Computed values

1. 3C-SiC in F-43m, V_{Si}-O_{C} associate, polytype 3C, defect charge -1, total spin 1/2, point group close to Cs: r²SCAN on HSE06 geometries net spin magnetization summed over all C sites 0.97 electrons, net spin magnetization summed over all O sites 0.00 electrons, net spin magnetization summed over all Si sites 0.03 electrons
2. α-quartz SiO2 in P3221, C on Si's site next to Ge on Si's site, charge +1, spin 1/2, about C1 symmetry: DD-PBE0 on HSE06 geometries net spin magnetization summed over all C sites 0.00 electrons, net spin magnetization summed over all Ge sites 0.00 electrons, net spin magnetization summed over all O sites 1.00 electrons, net spin magnetization summed over all Si sites 0.00 electrons